HISS run on near-interfacial V_O defect with one N atom added, a-Al2O3 on a-InGaZnO4, 1.5 Å from interface 1 on the amorphous InGaZnO4 side (remark: one site in one model; a nearby site is lower; a lower state of another sort isn't counted; a lower structure may be missing; the passivant doesn't stay bonded at the defect; the defect moves or rebonds away from this site; its depth differs with its charge; not checked against measurements) finished: passivation energy with respect to molecular N2 for EF at midgap of amorphous InGaZnO4 (exothermic < 0) = 1.26 eV, reaction energy of passivation by NH3 with release of 3/2 H2, Fermi level at midgap of amorphous InGaZnO4 (negative = exothermic) = 2.49 eV
transition-state theory with Eckart tunneling on PBE0-D3(BJ)//ωB97X-D3(BJ) run on protonolysis reaction WF6(g) + H2O2(g) → W(OOH)F5(g) + HF(g) (remark: the same calculation in ωB97M-V missed its lab check on rates) finished: log10 k at 100 °C (high-pressure limit, k in cm³ molecule⁻¹ s⁻¹) = -24.9, log10 k at 200 °C (high-pressure limit, k in cm³ molecule⁻¹ s⁻¹) = -22.6, log10 k at 300 °C (high-pressure limit, k in cm³ molecule⁻¹ s⁻¹) = -21.0, log10 k at 400 °C (high-pressure limit, k in cm³ molecule⁻¹ s⁻¹) = -19.9
DFT (r2SCAN) run on Si [Fd-3m], ordered alloy with Ge on 1 of 2 Si sites, neutral SiGe cell of symmetry F-43m, in shear on (111) along [11-2], other stresses relaxed (remark: not checked against measurements; earlier instabilities weren't tested) finished: theoretical shear strength at the first true-stress peak = 8.03 GPa, critical engineering shear strain at the stress peak = 31.5 %, change in ideal shear strength relative to the pure host = -15.1 %
r2SCAN ΔSCF on r2SCAN+rVV10 geometries run on HfO2(-111) (monoclinic, hydroxylated, 2.3 terminal OH nm⁻² + 2.3 bridging OH nm⁻²), Hf atom (in C13H17Hf; bonded to 11 C, and to O of the surface) of the adsorbed product of the step O-H* + Hf(MeCp)2Me(OMe) → O-Hf(MeCp)2Me* + MeOH, adsorbed at an areal density of 0.76/nm² (remark: its lab check passed, but had no case like this; its calibration, in a metal, may not carry over; the product may have lower forms; less sure for a transition metal in a compound) finished: Hf 4f7/2 XPS peak position on a binding-energy scale zeroed at the adsorbate-free surface's vacuum level and calibrated with one measured line = 20.58 eV
PBEsol on rescaled r2SCAN geometries run on RuSi [Pm-3m], S trapped at a vacancy of Ru, S next to 6 Si and 2 Ru, including the vacancy's formation, S taken from S2 gas, removed Ru referred to the pure element (remark: not checked against measurements) finished: heat of solution without zero-point correction = 3.72 eV, solution energy including r2SCAN zero-point energy = 3.75 eV
rev-vdW-DF2 run on elementary step SiHCl3* + * → SiHCl2* + Cl* on NbSi2(10-12) with Si termination (remark: this method missed its lab check; the path may rise further; only an estimate, as no saddle converged) finished: activation barrier relative to the adsorbed reactant = 0.05 eV, transition-state energy referenced to the vapor-phase reactant = -0.34 eV
RPBE//rev-vdW-DF2 run on CH3NH(ads) on Cu(111) (remark: the same calculation in rev-vdW-DF2 missed its lab check) finished: formation energy taking CH4(g), NH3(g) and H2(g) as reference states = 1.83 eV
LAK on r2SCAN geometries run on a-InGaZnO4 cooled at a rate of 270 × 10¹² K/s, Ga atom (bonded to 5 O; 3.14 Å from the defect) at interstitial H (charge +1; as a hydroxyl; nearest metals Ga at 2.4 Å, Zn at 2.6 Å, Ga at 2.6 Å, In at 2.7 Å and In at 2.7 Å) (remark: such values missed their lab check; a learned potential made the glass) finished: ⁷¹Ga NMR quadrupolar coupling parameter C_Q = 16.6 MHz